revTPSS predicts that Mn5Si3 in P63/mcm (-1% biaxial strain in the (0001) plane) (remark: doubtful: the average over energy may be far from the value at the Fermi level itself, and can even change the other way) has a density of states within about 0.4 eV of the Fermi energy of 1.055 states/eV per atom.
PBEsol gives Ba₄NiP in P2/m a density of states within about 0.2 eV of the Fermi energy of 0.698 states/eV per atom.
r2SCAN predicts that Sr₃Hf₂S₇ in I4/mmm has a CBM effective mass of 0.27 m₀.
r2SCAN gives ZrTaCSn in P3m1 (P3m1-ordered, unlike-pair fraction 33%) a density of states within about 0.4 eV of the Fermi energy of 0.466 states/eV per atom.
PBEsol gives MgHg₅SeTe₅ in P3m1 (under uniaxial strain of -1.5% in the [11̄00] direction) (remark: doubtful: the k-mesh, or the interpolation on it, may be too coarse) an optical reflectance for 589 nm light of 37.69 %, a real part of the complex refractive index at 589 nm of 3.245 and an optical extinction coefficient at a wavelength of 589 nm of 1.676.
r2SCAN predicts that Na3AsSe3 in R3c has a CBM effective mass of 0.94 m₀.
HSE06 gives ZnCd₃SeTe₃ in Amm2 a ΔEf of -0.6 eV/atom.
LDA predicts that MnCuCoAl in F4̄3m has a ΔEf of -0.1 eV/atom.
r2SCAN predicts that GaCoF₆ in R3̄ (under an applied pressure of 5 GPa) has an atomic volume of 11 Å^3/atom.
rev-vdW-DF2 predicts that TiSeHBr in R3m has a lowest optical-branch frequency at the BZ center (negative for an imaginary mode) of 121.8 1/cm.
PBEsol gives TaFeN₄ in P2₁2₁2 a ΔEf of -0.2 eV/atom.
r2SCAN+SOC predicts that LiTiPb₂O₆ in I4/m has a density of states within about 0.2 eV of the Fermi energy of 0.301 states/eV per atom.